{"formula": "cubic ScRhCu4", "sg": "No. 216", "xc": "SCAN", "density of states N(E) averaged over approximately EF ± 0.2 eV [states/eV per atom]": 0.639}
{"formula": "tetragonal AuIn2", "sg": "No. 140", "xc": "r²SCAN", "density of states N(E) averaged over approximately EF ± 0.2 eV [states/eV per atom]": 0.345}
{"formula": "Nb", "sg": "Cccm", "xc": "r²SCAN", "density of states N(E) averaged over approximately EF ± 0.2 eV [states/eV per atom]": 1.006}
{"formula": "cubic YAg5", "sg": "No. 216", "xc": "PBEsol+U", "density of states N(E) averaged over approximately EF ± 0.2 eV [states/eV per atom]": 0.549}
{"formula": "WRu3", "sg": "P63/mmc", "xc": "LDA (VWN)", "density of states N(E) averaged over approximately EF ± 0.2 eV [states/eV per atom]": 0.992}
{"formula": "YPt2In", "sg": "Fm-3m", "case": "on the lattice of ScPt2In", "xc": "r²SCAN", "density of states N(E) averaged over approximately EF ± 0.2 eV [states/eV per atom]": 0.392, "Fermi velocity averaged over the Fermi surface [10⁵ m/s]": 8.875}
{"formula": "orthorhombic LiSc2In", "sg": "No. 63", "xc": "HSEsol", "density of states N(E) averaged over approximately EF ± 0.2 eV [states/eV per atom]": 0.401}
{"formula": "tetragonal CaCo2SiSb", "sg": "No. 107", "case": "biaxially strained by +2.4% in the (001) plane", "xc": "optB88-vdW", "density of states N(E) averaged over approximately EF ± 0.2 eV [states/eV per atom]": 0.787}
{"formula": "rhombohedral Ge3C", "sg": "No. 160", "case": "uniaxial strain ε = -2.25% along [11-20]", "xc": "HSE06", "density of states N(E) averaged over approximately EF ± 0.2 eV [states/eV per atom]": 0.085}
{"formula": "tetragonal ordered Sn0.5Ge3.5C", "sg": "No. 119", "xc": "vdW-DF-cx", "density of states N(E) averaged over approximately EF ± 0.2 eV [states/eV per atom]": 0.181}
{"formula": "tetragonal Ti3Au", "sg": "No. 139", "case": "with the lattice vectors of Ti3Cu", "xc": "rev-vdW-DF2", "density of states N(E) averaged over approximately EF ± 0.2 eV [states/eV per atom]": 1.314}
{"formula": "2H-niobium disulfide", "case": "+6.75% [1-100]/[0001] shear strain", "xc": "rev-vdW-DF2", "density of states N(E) averaged over approximately EF ± 0.2 eV [states/eV per atom]": 0.913, "E_strain [meV per atom]": 4.393, "shear stress τ [GPa]": 0.914}